MACE-MPA-0 (machine-learned potential) run on Au2BiGaO4 in P-3m1 finished: Voigt–Reuss–Hill shear modulus = 18.72 GPa, VRH Young's modulus = 52.76 GPa, elastic constant C11 = 99.06 GPa, elastic constant C12 = 77.12 GPa, elastic constant C13 = 85.36 GPa, elastic constant C33 = 255.1 GPa
r²SCAN run on GaAs in #194 finished: crystallographic density Dx = 6.282 g/cm^3, mean NN distance = 2.675 Å, a = 3.736 Å, unit-cell parameter c = 6.326 Å, shortest interatomic distance involving Ga = 2.675 Å; vs measured: GaAs (F-43m): density = 5.31 g/cm³ (crystalline)
r²SCAN run on Hg6SSe3Te2 in #156 finished: crystallographic density Dx = 7.705 g/cm^3, mean NN distance = 2.684 Å, a = 4.438 Å, unit-cell parameter c = 21.84 Å, ⟨d⟩ from the Hg site to its 4 NNs = 2.724 Å
MACE-MPA-0 (machine-learned potential) run on MnFe4Pd5 in P2/m finished: Voigt–Reuss–Hill shear modulus = 67.91 GPa, VRH Young's modulus = 178.5 GPa
PET-OMat-S (machine-learned potential) run on ZrNb5CN5 in #156, under uniaxial strain of +2% in the [11-20] direction finished: ΔE vs. the undeformed cell = 5.374 meV atom⁻¹, uniaxial tensile stress (negative in compression) = 7.800 GPa
GGA-PBE run on Ir2PtNiSi4 in #6 finished: electronic density of states near the Fermi level (within about 0.2 eV) = 0.242 states/eV per atom
GGA-PBEsol run on HgTe2I in #51 finished: electronic density of states near the Fermi level (within about 0.2 eV) = 0.422 states/eV per atom
GGA-PBE run on BaPbSn2O6 in #123, biaxially strained by +1.6% in the (001) plane, cell otherwise fixed finished: ⟨σ∥⟩ (tension positive) = 4.845 GPa
PET-OMAD-S (machine-learned potential) run on LaRu2As2 in I4/mmm finished: frequency of the lowest Γ-point optical mode (negative values denote imaginary frequencies) = 88.84 cm^-1
DFT-LDA run on ordered Ga0.5Al0.5As0.5Sb0.5 in #156 finished: ΔEf = -0.3 eV atom⁻¹
rev-vdW-DF2 run on AlB3N4 in #25 finished: a = 2.644 Å, b lattice parameter = 6.653 Å, unit-cell parameter c = 4.713 Å, crystallographic density Dx = 2.312 g/cm^3, mean NN distance = 1.502 Å
PBE+D3(BJ) run on SbBr3 in #12 (remark: without LO-TO splitting) finished: highest phonon wavenumber at q = 0 (without LO–TO splitting) = 194 cm^-1